compound & case & functional & remark & result \\
\hline
amorphous Si$_3$N$_4$ with surface densities of 4.3 NH$_2$ and 4.3 NH per nm² & reaction N-H* + MoO2Cl2 → N-MoO2Cl* + HCl at a full inhibitor layer of 1,2-ethanedithiol (bound by ethanedithiol + NH2* → C2H5S2* + NH3; 3.4 per nm²), 1.16 nm² supercell, gas pressure 10 Pa & transition-state theory on HSE06-D3(BJ)//r2SCAN+rVV10 & not checked against measurements; its edge-sharing tetrahedra may be unusually reactive; one patch of a glass that a learned potential made; the reference layer relaxed to a lower form; the slab has a lower form; with estimated vibrations & log10 of the surface reaction rate constant relative to the adsorbed state, k in s⁻¹, T = 400 °C 3.5 \\
methylated amorphous SiO2 (a model of SiOCH), with 2.8 Si-CH3 and 1.4 OH per nm² & reaction GeH4 → GeH3* + H* (with the H going to the surface's O, opening one of the surface's Si-O bonds), 1.45 nm² cell, gas at 10 Pa & transition-state theory on ωB97M-V//r2SCAN+rVV10 & r2SCAN+rVV10 missed its lab check on sticking probabilities; a lower path may exist; one patch of a glass that a learned potential made; the slab may have a lower form; with estimated vibrations & log10 of the surface reaction rate constant relative to the adsorbed state, k in s⁻¹, T = 250 °C -17.1 \\